Calculated properties

Compound  Symmetry  Functional  Bulk modulus [GPa]
Mn3AgAsTe2  #129  r²SCAN+rVV10  27
Fe2Ga2VO8  C2/m  r²SCAN+U  168
MgSn2VO6  #146  r²SCAN+U  165
strontium digermanide (SrGe2)  #194  r²SCAN+rVV10  52
Ga2V3S6  #164  r2SCAN  34
V5MnNi2  #115  r2SCAN  187
NaSbO3  I41  r2SCAN  47
CrTc2O2F7  #5  r²SCAN+U  39
A15 W3Si  #223  r2SCAN  298
Sc3WO6  #148  r²SCAN+U  194
Sc4ZrO2N4  C2/m  r2SCAN  183
Sr3Y2Ge3O12 garnet  -  r2SCAN  113
Sc2WCoOs4B2  #10  r2SCAN  263
Cu3SnO5  #15  r²SCAN+U  107
Os2Si  #62  r2SCAN  334
tantalum monoxide (TaO)  #221  r2SCAN  283
MgCoO3  #2  r²SCAN+U  184
NbMn4P2  #136  r2SCAN  153
MgMnSn  #216  r2SCAN  50
LaTi15O24  R-3  r²SCAN+U  185
Fe3GaAs2  #166  r2SCAN  104
Ni2Al3Si  #129  r2SCAN  134
Ca2CrTiO6  #14  r²SCAN+U  192
Mg3Ti3O8  C2/m  r²SCAN+U  161